crystal & space group & case & theory & remark & result \\
\hline
Mg2HfGeO6 & R3 & - & hybrid DFT (HSE06) & - & average electron effective mass 0.47 m0 \\
CoNi$_{6}$Pt & #187 & neutral point defect Pt$_{\mathrm{Ni}}$ (site 2 of 2), supercell size: 24 atoms & HISS & doubtful: the cells may be in different spin or electronic states, so their differences needn't come from the stated change & density of states N(E) averaged over approximately E$_{F}$ ± 0.4 eV 0.225 states/eV per atom; spin polarization near the Fermi level -9.98 %; net spin magnetic moment per cell 22.33 μ_B; maximum atom-resolved spin moment 1.945 μ_B \\
CaMgO$_{4}$ & #14 & - & hybrid DFT (HSE06) & - & average distance between Mg and its 6 nearest neighbours 2.115 Å; average distance between Ca and its 6 nearest neighbours 2.340 Å \\
monoclinic calcium acetylide-III & - & point defect N$_{\mathrm{C}}$ (5-fold site), 1/16 substitution & DFT-PBEsol & - & substitution energy E$_{sub}$ -1.7 eV \\
MgSr$_{2}$Zn & - & thin (110)-oriented layer, thickness ≈ 8 Å & DFT (LDA) & doubtful & density of states N(E) averaged over approximately E$_{F}$ ± 0.2 eV 0.948 states/eV per atom \\
(010)-oriented double perovskite O$_{6}$SbScSr$_{2}$ surface & #14 & 5.7 Å thick film & HSE12s & - & E$_{vac}$ − E$_{CBM}$ 1.9 eV \\
InGa4NAs4 & Cm & neutral Ga-on-As antisite (site 2 of 4), 30-atom cell, from the pure elements & DFT-PBEsol & - & energy of formation 1.3 eV \\
(11$\bar{2}$0)-oriented HgSnYb surface & #186 & 4.8 Å thick film & DFT-PBEsol & doubtful: the cells may differ in a second way, such as a distortion that only some of them made, so their differences needn't come from the stated change & density of states N(E) averaged over approximately E$_{F}$ ± 0.2 eV 1.761 states/eV per atom \\
(101)-oriented Sc$_{4}$Zn surface & #139 & 9.6 Å thick film & DFT (r2SCAN) & - & electron work function 3.1 eV \\
Ag$_{2}$AlY$_{3}$ & #123 & - & hybrid DFT (HSE06) & - & density of states N(E) averaged over approximately E$_{F}$ ± 0.4 eV 0.485 states/eV per atom \\
Cu$_{5}$Ni$_{3}$Pt$_{2}$ & #187 & point defect Au$_{\mathrm{Pt}}$, dopant: Au, 25% & hybrid DFT (HSE06) & doubtful & spin polarization near the Fermi level 5.08 % \\
VCo2Ga3 & P4/mmm & - & SOGGA & - & density of states N(E) averaged over approximately E$_{F}$ ± 0.4 eV 0.673 states/eV per atom \\
Ta4V4Ga3Ge & P2/m & - & DFT-PBEsol & - & E$_{f}$ -0.3 eV/atom \\
Cd6HgTe7 & R3m & neutral Cd vacancy (site 6 of 6), 42-atom cell & hybrid DFT (HSE06) & - & computed maximum gap around the Fermi energy 0.862 eV; computed energy gap between occupied and unoccupied states 0.000 eV \\
(10$\bar{1}$0)-oriented BiLa$_{3}$Se$_{2}$ surface & #164 & 15.2 Å thick film & rev-vdW-DF2 & - & electron work function 3.3 eV \\
AuPdRhZr & #47 & neutral point defect Va$_{\mathrm{Pd}}$, 32-site supercell, all Δμ = 0 relative to the elemental phases & r²SCAN+SOC & doubtful: it includes the strain energy of another functional's geometry & energy of formation 2.1 eV \\
(0001)-oriented CrPt$_{3}$ surface & #194 & 11.2 Å thick film & DFT (r2SCAN) & - & surface formation energy 1.7 J/m2 \\
(11$\bar{2}$0)-oriented BaInRh$_{2}$ surface & #166 & 9.2 Å thick film & r²SCAN+SOC & doubtful: it includes the strain energy of another functional's geometry & surface formation energy 1.0 J/m2 \\
In3GaS4Te2 & Cm & As substituting for S (site 4 of 4), 1 in 12 & hybrid DFT (HSE06) & - & density of states N(E) averaged over approximately E$_{F}$ ± 0.4 eV 0.141 states/eV per atom \\
(100)-oriented Al$_{2}$AsP surface & #29 & 6.8 Å thick film & DFT (LDA) & doubtful: it includes the strain energy of another functional's geometry & surface formation energy 0.6 J/m2 \\
CaLaFe2O6 & Pmn21 & Sc substituting for La, 1 in 4 & HISS & - & net spin magnetic moment per cell 36 μ_B; maximum atom-resolved spin moment 4.000 μ_B \\
Ca2PbI6 & P-31m & sheet, 3 layers & DFT (LDA) & - & ionization potential 6.6 eV \\
CrMg$_{2}$Mn$_{3}$S$_{8}$ & #166 & point defect As$_{\mathrm{S}}$ (next to 1 Mg and 3 Mn), 1/16 substitution & hybrid DFT (HSE06) & - & density of states N(E) averaged over approximately E$_{F}$ ± 0.4 eV 0.221 states/eV per atom; spin polarization near the Fermi level 99.95 %; net spin magnetic moment per cell 29 μ_B; maximum atom-resolved spin moment 4.189 μ_B \\
B$_{3}$CHf$_{2}$ & #44 & - & DFT (r2SCAN) & doubtful: the cell and its end members may not have kept one structure & mixing enthalpy with respect to P6/mmm HfB$_{2}$ and P6/mmm HfC$_{2}$ 98.81 meV atom⁻¹ \\